Compound & Symmetry & Case & Functional & Remark & Result \\
\hline
V$_2$WSi$_2$ & - & (100)-oriented film, about 10 Å thick (on the ordered crystal's own axes), with Nb for the outermost V & HSE06 hybrid DFT & - & computed E$_g$ 0.00 eV \\
HgZn$_2$S$_2$Te & P3m1 & substitutional Se on the S site (SeS) (site 2 of 4), 25% Se & HSE06 hybrid DFT & doubtful: the k-mesh, or the interpolation on it, may be too coarse & computed gap between the highest occupied and lowest unoccupied levels 0.159 eV; computed max. energy gap near E$_F$ 0.204 eV \\
CsHS (101) surface & I4/m & 12.0 Å film & AM05 & - & computed minimum direct band gap 3.503 eV \\
CaYPt$_2$ & P4/mmm & - & HSE06 hybrid DFT & - & electronic DOS in a window of about ±0.2 eV centered on the Fermi energy 0.364 states/eV per atom; mean Fermi velocity ⟨v$_F$⟩ 8.660 10⁵ m/s \\
CaLa$_2$O$_2$ (100) surface & I4/mmm & 8.2 Å film & HSE06 hybrid DFT & - & computed E$_g$ 0.00 eV \\
PbSnSSe & Cm & - & DFT-LDA & - & computed E$_g$ 0.16 eV \\
MgHgZn$_2$S$_4$ (11-20) surface & R3m & 5.9 Å film & HSEsol & doubtful: it includes the strain energy of another functional's geometry & surface energy σ 0.46 J/m2 \\
Rh3Ga2Al2 & R-3m & Pb substituting for Al, 1 in 8 & r2SCAN meta-GGA & - & electronic DOS in a window of about ±0.4 eV centered on the Fermi energy 0.391 states/eV per atom \\
MoPd3 & I4/mmm & neutral Mo-on-Pd antisite (site 2 of 2), 36-atom cell, Mo-rich & DFT (PBEsol) & - & E$_f$ 0.56 eV \\
Ti$_3$Ni & Imm2 & substitutional Pt on the Ni site (PtNi), 1 in 9 & r2SCAN meta-GGA & - & electronic DOS in a window of about ±0.4 eV centered on the Fermi energy 1.097 states/eV per atom \\
Ta$_2$WMoS$_8$ & P-6m2 & substitutional Nb on the W site (NbW), 1 in 4 & vdW-DF-cx & - & electronic DOS in a window of about ±0.4 eV centered on the Fermi energy 0.417 states/eV per atom \\
Hf2TiO6 & P42/mnm & Zr substituting for Ti, 1 in 4 & HSE06 hybrid DFT & - & substitution energy E$_{sub}$ -1.06 eV \\
BaCu$_3$InS$_4$ & Ama2 & substitutional Al on the In site (AlIn), 1 in 4 & DFT (PBEsol) & - & substitution energy E$_{sub}$ -1.36 eV \\
Zr4RhGa & I422 & (100) surface, 9.9 Å film & HSE06 hybrid DFT & - & computed E$_g$ 0.00 eV \\
SrNi4P2 & P42/mnm & (001) surface, 5.2 Å film & DFT (PBEsol) & doubtful & electronic DOS in a window of about ±0.2 eV centered on the Fermi energy 0.869 states/eV per atom \\
PtSiS (100) surface & Pca2$_1$ & 5.8 Å film & WC & - & VBM depth below vacuum 5.90 eV \\